Crystal; Case; Theory; Remark; Transition-state C–C bond length for the bond being broken [Å]; Magnitude of the imaginary frequency at the transition state in the rigid-slab approximation [cm^-1]; Total net Bader charge of the adsorbed species in the TS geometry [e]; Zero-point vibrational energy correction to the forward reaction barrier [eV]
CH2C(O)CHC(CH)O* → CH2C(O)CHCO* + CH* on Rh(111); -; rev-vdW-DF2; -; 1.82; 449; -0.80; -0.08
CC(C)CHCHCC* dissociation into CCHCHC(C)C* and C* on Ru(10-15); -; rev-vdW-DF2; -; 2.01; 214; -1.69; -0.02
elementary step chain-C6* → CCCC* + C2* over Mo(321); chain-C6: a chain of bare carbon atoms; rev-vdW-DF2; further bonds break past the saddle; 2.00; 337; -3.72; -0.05